Task: estimate the rev-vdW-DF2//r2SCAN+rVV10 result for the reaction [C4H12NSi]* + Ru(cymene)(chd) → [C4H12NSi]Ru(cymene)* + chd (Ru(cymene)(chd) = (1,3-cyclohexadiene)(p-cymene)ruthenium) at a full inhibitor layer of bis(dimethylamino)dimethylsilane (bound by SiMe2(NMe2)2 + H* → SiC4H12N* + C2H7N; 2.1 per nm²), less one molecule per cell, on a-SiO2 (4.1 OH/nm²) (surface cell area 1.45 nm²) (remark: not checked against measurements; from a constrained structure, not a true saddle; one patch of a glass that a learned potential made; the reference layer relaxed to a lower form; the slab has a lower form; the true top may be higher).
Answer: transition-state level, with the zero of energy at the separated reactants 1.77 eV and ΔE‡ (from the adsorbed state) 2.63 eV